With HSE06, we obtain for Li on Ga's site next to Mn on Ga's site in wurtzite GaN (P63mc) (charge +1, spin 1/2, about Cs symmetry, nucleus: Ga with 4 N at 1.92 to 1.96 Å, 6.12 Å from the atom with the most spin, mean of 2 alike) (remark: the ground state is unsure; may not be the lowest state of this charge; may be spin-contaminated; the isotropic part lacks core polarization) a ⁶⁹Ga principal hyperfine coupling constant (smallest in magnitude) of 93.2 MHz, a ⁶⁹Ga principal hyperfine coupling constant (second largest in magnitude) of 93.8 MHz and a gallium-69 hyperfine parameter along the principal axis of strongest coupling of 94.5 MHz.
With HSE06, we obtain for molybdenum on the gallium site in monoclinic gallium oxide (charge 0, spin 3/2, on the Ga site with 6 O at a mean 2.00 Å, about Cs symmetry, nucleus: Ga with 4 O at 1.83 to 1.87 Å, 3.43 Å from the atom with the most spin, mean of 2 alike) (remark: the isotropic part lacks core polarization) a ⁶⁹Ga principal hyperfine coupling constant (smallest in magnitude) of 12.6 MHz, a ⁶⁹Ga principal hyperfine coupling constant (second largest in magnitude) of 12.8 MHz and a gallium-69 hyperfine parameter along the principal axis of strongest coupling of 14.8 MHz.
With HSE06, we obtain for Ge on P's site in zinc-blende GaP (F-43m) (charge 0, spin 1/2, about C1 symmetry, nucleus: Ga with 3 P at 2.36 to 2.37 Å and 1 Ge at 2.38 Å, 2.38 Å from the atom with the most spin) (remark: sensitive to the k-mesh; the isotropic part lacks core polarization) a ⁶⁹Ga principal hyperfine coupling constant (smallest in magnitude) of -48.4 MHz, a ⁶⁹Ga principal hyperfine coupling constant (second largest in magnitude) of -48.6 MHz and a gallium-69 hyperfine parameter along the principal axis of strongest coupling of -50.6 MHz.
With HSE06, we obtain for interstitial Ti in zinc-blende GaAs (F-43m) (charge +2, spin 1, about C3v symmetry, nucleus: Ga with 4 As at 2.36 to 2.53 Å and 1 Ti at 2.71 Å, 2.71 Å from the atom with the most spin) (remark: the isotropic part lacks core polarization) a ⁶⁹Ga principal hyperfine coupling constant (smallest in magnitude) of -11.5 MHz, a ⁶⁹Ga principal hyperfine coupling constant (second largest in magnitude) of -12.0 MHz and a gallium-69 hyperfine parameter along the principal axis of strongest coupling of -12.0 MHz.